Task: estimate the DFT-r2SCAN result for rhombohedral Pu7O12 (plutonium oxide) (space group R-3).
Answer: total spin magnetization with SOC 30.95 μB per formula unit

Q: What does DFT-r2SCAN give for cubic Ba12CaAu6 intermetallic (space group Im-3)?
A: The total spin magnetization with SOC is 0.63 μB per formula unit.

Task: estimate the r2SCAN+rVV10 result for orthorhombic La3BiAs (lanthanum bismuth arsenide) (space group Pnma).
Answer: total spin magnetization with SOC 0.94 μB per formula unit

Task: estimate the DFT-r2SCAN result for hexagonal Y6IrGe2 (yttrium iridium germanide) (space group P-62m).
Answer: total spin magnetization with SOC 1.66 μB per formula unit